β-carborundum, Fe atom occupying a C lattice site (Fe_C), net charge +3, 3 unpaired e⁻, Fe relaxes off-site to a V-Fe_i-like complex, 1E20 defects/cc, no scattering by free electrons or holes / HSE06 (partly with r²SCAN force constants) + T-matrix and Boltzmann transport (remark: the same calculation in r2SCAN missed its lab check on dopants that give free carriers; the defect's scattering is probably a little low; leaves out scattering by the defect's spin or reorientation; from a small supercell, whose images affect the defect strongly) / average inverse phonon lifetime due to defects at 2 THz: 0.79 ns⁻¹ / average inverse phonon lifetime due to defects at 3 THz: 8.6 ns⁻¹ / average inverse phonon lifetime due to defects at 4 THz: 230 ns⁻¹ / average inverse phonon lifetime due to defects at 6 THz: 260 ns⁻¹ / average inverse phonon lifetime due to defects at 8 THz: 220 ns⁻¹ / average inverse phonon lifetime due to defects at 12 THz: 170 ns⁻¹